With DFT (PBEsol), we obtain for ordered Rb$_{0.5}$Cs$_{0.5}$ScSe$_{2}$ (P-6m2, hexagonal) (in the RbCsSc$_{2}$S$_{4}$ lattice) a lowest zone-centre optic mode frequency (negative when imaginary) of 55.28 cm^-1, an average ε$_{∞}$ of 7.464, a long-wavelength index of refraction (isotropic average) of 2.732 and a birefringence (n$_{e}$ − n$_{o}$) of -0.363.